Computed values

Ru2Al3 (I4/mmm), platinum impurity atoms dissolved, chemical-potential range limited by precipitation of the pure elements or by vacancies forming spontaneously, without other compounds as competing phases | optB86b-vdW on r2SCAN geometries (remark: the same calculation in r2SCAN missed its lab check; this route is in doubt) | equilibrium activation energy of diffusion by Ru vacancies, from its most stable site (Ru-rich): 5.45 eV | equilibrium activation energy of diffusion by Al vacancies, from its most stable site (Ru-rich): 3.67 eV | equilibrium activation energy of diffusion by Ru vacancies, from its most stable site (Al-rich): 3.78 eV | equilibrium activation energy of diffusion by Al vacancies, from its most stable site (Al-rich): 7.57 eV